At the r2SCAN+rVV10, against HSE06's band edges level, C incorporated on the N sublattice in BN (#194) shows a depth of the deepest energy level introduced by carbon of 2.38 eV and an acceptor ionisation energy (E<sub>A</sub> − E<sub>V</sub>) of 2.38 eV.